According to HSE06@PBE, the (110) surface of ZnO in F-43m (8.0 Å film) has a calculated electronic band gap of 2.88 eV. In the lab, bulk ZnO (zinc blende, F-43m) shows a band gap of 3.27 eV.
According to HSE06 hybrid DFT, the (100) surface of ordered SnSe0.5Te0.5 in C2/m, #12 (film thickness 14.2 Å) (remark: doubtful: the gap is so narrow that the bands may be crossed or inverted) has a calculated electronic band gap of 0.05 eV.
At the HSE06@PBE level, a free-standing 2D crystal of InGaSSe in P63mc, #186 (layer number N = 1) shows a calculated electronic band gap of 2.19 eV.
At the HSE06@PBE level, the (100) surface of ordered Ge0.25Si0.75 in Pmn21, #31 (H-terminated 5.8 Å slab) shows a calculated electronic band gap of 2.14 eV.
According to DFT (PBE), the (001) surface of YNbO4 in P2/c, #13 (film thickness 7.9 Å) has a calculated electronic band gap of 3.52 eV. In the lab, bulk YNbO4 (C2/c) shows an optical gap of 4.4 eV (luminescence excitation spectrum).
According to HSE06 hybrid DFT, Li4ZrPbO6 in C2 has a calculated electronic band gap of 3.78 eV.
According to HSE06 hybrid DFT, ScAgP2S6 in P-31c, #163 has a calculated electronic band gap of 2.98 eV.
According to DFT (PBEsol), 3R-MoS2 in R3m has a calculated electronic band gap of 0.71 eV.